First-principles data

crystal	space group	case	method	remark	result	experiment
BaPtTi	P4/nmm	Ni_{Pt} defect, substituted fraction x = 1/8	r2SCAN	-	density of states within about 0.4 eV of the Fermi level 1.062 states/eV per atom	-
CdSn2S3	Imm2	sheet, 1 layer	rVV10	-	ionization energy 4.63 eV	-
Pt2RhZn	I4/mmm	(100) face, 3.8 Å thin film	HSE06	doubtful	work function 5.09 eV	-
Pt6NiZn2	Fmmm	(010) surface, 11.2 Å film	r2SCAN	doubtful	work function 5.52 eV	-
Al2Rh	P-62m	Pd_{Rh} defect (site 1 of 2), 11.1% Pd doping	HSE06	-	density of states within about 0.4 eV of the Fermi level 0.223 states/eV per atom	-
Cs2SnCl4I2	I4/mmm	-	HSE06	-	hole mass (harmonic mean over directions) 1.321 m_e	-
Ba3MnO6Sb2	P-3m1	(10-10) face, 15.0 Å thin film	r2SCAN	doubtful: this method may have relaxed the cell to another structure than the given one	largest spin moment on one atom 4.282 μB	-
Cu3Au-type Ni3Pt	-	(111) face, 8.3 Å thin film	HSEsol	doubtful	magnetic moment 0.87 μB per atom	-
tetragonal MnRh2Sb	-	-	r2SCAN	-	lattice constant a 4.157 Å; lattice constant c 7.083 Å	-
CrLa2O6	C2/c	(001) face, 8.0 Å thin film	HISS+SOC	-	ionization energy 6.48 eV	-
Ga2Ni5Pt	I4/mmm	Al_{Ga} defect, substituted fraction x = 1/8	TASK	-	density of states within about 0.4 eV of the Fermi level 0.676 states/eV per atom; spin polarisation near the Fermi level -58.48 %; net spin moment of the cell 7.62 μB; largest spin moment on one atom 0.437 μB	-
CaNi2P4	Fddd	(100) face, 3.8 Å thin film	r2SCAN+rVV10	doubtful: it includes the strain energy of another functional's geometry	surface energy 1.00 J/m²	-
ordered Ti2CS0.5Se0.5	P-6m2	Cl_{S} defect, substituted fraction x = 1/4	r2SCAN	-	density of states within about 0.4 eV of the Fermi level 0.351 states/eV per atom	-
Ba2Ge4Rh5	Fmmm	neutral N_{i} defect, periodic cell with 33 atoms	AM05	-	density of states within about 0.4 eV of the Fermi level 0.396 states/eV per atom	-
Co3GaHf3	Cmcm	neutral V_{Co} defect (9-fold site), 42-atom supercell, referenced to the pure elements	MACE-MPA-0 (machine-learned potential)	-	formation energy 1.89 eV	-
O4SiSr2	Fddd	Ga_{Si} defect, substituted fraction x = 1/6	PBEsol	-	substitution energy 5.93 eV	-
NiPSe3	C2/m	nanosheet, 1-layer	GAM	not the ground state; doubtful: it includes the strain energy of another functional's geometry	formation energy 0.01 eV per atom	-
Zr2Mo3Si4	P21/c	(010) surface, 10.1 Å film	HSE06	doubtful: it includes the strain energy of another functional's geometry	surface energy 2.42 J/m²	-
IrO4Sc	P21/c	(001) face, 7.0 Å thin film	HISS	doubtful: it includes the strain energy of another functional's geometry	surface energy 1.27 J/m²	-
AgBa2In7	C222	Zn_{In} defect (site 1 of 5), substituted fraction x = 1/21	HSE06	-	density of states within about 0.4 eV of the Fermi level 0.339 states/eV per atom	-
CuMo4Nb5	P4/mmm	-	MACE-MPA-0 (machine-learned potential)	-	formation energy -0.06 eV per atom	-
MgZrPdAg	F-43m	(110) surface, 18.6 Å film	PET-MAD-S 1.6 (machine-learned potential)	-	surface energy 1.29 J/m²	-
Sr8S2Te5Se	Immm	-	r2SCAN	-	electron effective mass 0.37 electron masses	-
Hf2Ir3Sc2	R-3m	-	LDA	-	density of states within about 0.4 eV of the Fermi level 0.414 states/eV per atom	-
W	Pm-3n	Zr substituting for W (12-fold site), 1 in 32	PBEsol	-	substitution energy 1.15 eV	-
ZrTaC2	P4/nmm	(100) surface, 4.8 Å film	HSE06	-	work function 3.63 eV	-
BMgPdRh2	P4/mmm	neutral V_{B} defect, periodic cell with 30 atoms	HSE06	-	density of states within about 0.4 eV of the Fermi level 0.681 states/eV per atom	-
Mg3O8V2	R-3m	-	PBEsol0	-	calculated widest gap near the Fermi level 5.893 eV; calculated gap between filled and empty levels 5.893 eV	Mg3O8V2 (Cmce): optical gap = 3.85 eV (fundamental absorption boundary, optical absorption)
Cu6Se8SnW	I-4m2	Zn_{Cu} defect, substituted fraction x = 1/12	B1WC	doubtful: a missing or small moment may come from starting with too little spin, or none	calculated widest gap near the Fermi level 0.526 eV; calculated gap between filled and empty levels 0.000 eV; net spin moment of the cell 0.000 μB; largest spin moment on one atom 0.000 μB	-
Al2HfTa2	-	(100) thin film, thickness t ≈ 11 Å (ordered-cell indices), Mg substitution at the outermost Al sites	PBEsol	-	density of states within about 0.2 eV of the Fermi level 1.065 states/eV per atom	-
Br6Li2U	P-31c	nanosheet, 1-layer	HSE06+D3(BJ)	not the ground state	electron affinity 4.57 eV	-
Pb6STe5	P-1	-	PBEsol	-	calculated widest gap near the Fermi level 0.576 eV; calculated gap between filled and empty levels 0.576 eV	-